According to r2SCAN+rVV10, a free-standing (111) slab of monoclinic (P21/c) HfO2 with 5 cation layers (with 1 × (O replaced by 2 F) on each face per 49 Å² cell) (remark: not checked against measurements) has a cation interlayer relaxation Δd_1,2 vs. bulk (counted from the surface inward, top and bottom averaged) of 0.1 % and a cation interlayer relaxation Δd_2,3 vs. bulk (counted from the surface inward, top and bottom averaged) of 0.1 %.
According to r2SCAN+rVV10, a freestanding (101)-oriented Hf0.5Zr0.5O2 thin film 6 cation layers thick, cut from the ferroelectric orthorhombic Pca2_1 phase (polar axis c, Hf and Zr in alternate planes, with 3 H2O taken up on each face and 1 × (H⁺ taken off on the positive face and H⁺ added on the negative face) per 37 Å² cell) (remark: not checked against measurements) has a percent change in the distance between cation planes 1 and 2 with respect to the bulk (counting from the positively polarized surface) of -6.8 %, a percent change in the distance between cation planes 2 and 3 with respect to the bulk (counting from the positively polarized surface) of 2.9 %, a percent change in the distance between cation planes 3 and 4 with respect to the bulk (counting from the positively polarized surface) of -0.3 %, a percent change in the distance between cation planes 4 and 5 with respect to the bulk (counting from the positively polarized surface) of -0.1 % and a percent change in the distance between cation planes 5 and 6 with respect to the bulk (counting from the positively polarized surface) of -1.6 %.